DFT results

[r²SCAN+rVV10] 2H-MoTe2 [P63/mmc], Sn on Mo's site: distance from the Sn atom to its nearest neighbour, Te (charge -1) = 2.85 Å, displacement of the Sn atom from the lattice site (charge -1) = 0.10 Å, distance from the Sn atom to its nearest neighbour, Te (charge -2) = 2.83 Å, displacement of the Sn atom from the lattice site (charge -2) = 0.22 Å
[HSE] Mg₃CdTe₄ [P4̄3m, no. 215], substitutional Sn on the Te site (SnTe), atomically ordered alloy: distance from the Sn atom to its nearest neighbour, Te (charge +4) = 2.94 Å, displacement of the Sn atom from the lattice site (charge +4) = 2.16 Å, distance from the Sn atom to its nearest neighbour, Cd (charge +2) = 2.83 Å, displacement of the Sn atom from the lattice site (charge +2) = 2.01 Å, distance from the Sn atom to its nearest neighbour, Mg (charge -2) = 2.67 Å, displacement of the Sn atom from the lattice site (charge -2) = 0.27 Å